According to PBEsol, Ni7Co2Mn3 [P2/m, no. 10] has a shortest Mn nearest-neighbour distance of 2.439 angstrom and a largest Mn–ligand distance in the first coordination shell of 2.496 angstrom.

According to PBE, Ni2FeMn [C2/m, no. 12] (remark: not the ground state) has a shortest Mn nearest-neighbour distance of 2.503 angstrom and a largest Mn–ligand distance in the first coordination shell of 2.528 angstrom.